At the r²SCAN+rVV10 level, a loss peak (mostly the O-H stretch of weakly hydrogen-bonded OH bonded to Si; the higher in wavenumber of 2 such) in the infrared difference spectrum (after less before, reacting groups only, field normal to the surface, 20 cm-1 line width) of the step O-H* + HfBr4 → O-HfBr3* + HBr on Q³ α-cristobalite SiO₂(101) surface (4.9 SiOH nm⁻²) (1.6 nm² cell) (remark: such values missed their lab check in r2SCAN+rVV10; the product may have lower forms) shows a harmonic vibrational frequency of 3779 cm⁻¹.